Calculated properties

compound	symmetry	system	theory	remark	lattice thermal conductivity at 300 K (free paths limited by boundaries to 20 nm) [W/(m K)]	lattice thermal conductivity at 300 K (free paths limited by boundaries to 100 nm) [W/(m K)]	lattice thermal conductivity at 300 K (free paths limited by boundaries to 1000 nm) [W/(m K)]
3C-SiC	F-43m	interstitial Zn, charge +2, no free-carrier scattering, 1e20 defects/cm³	PBEsol (partly with r2SCAN force constants) + T-matrix and Boltzmann transport	the same calculation in r2SCAN missed its lab check on dopants that give free carriers; the defect's scattering is probably a little low; may not be converged in the phonon mesh	27.2	55.6	90.5